Simulation summary

Crystal  Space group  Case  Theory  Remark  Result
Sc2Hf3N4  P-3m1  (10-10) surface, 5.5 Å film  HSE06  -  mean density of states in a window of roughly ±0.2 eV centred on E$_{F}$ 0.374 states/eV per atom
Ca5GaGe2  I4/mcm  neutral Ge-on-Ga antisite, 32-atom cell  HSE06  doubtful: the average over energy may be far from the value at the Fermi level itself, and can even change the other way  mean density of states in a window of roughly ±0.4 eV centred on E$_{F}$ 0.438 states/eV per atom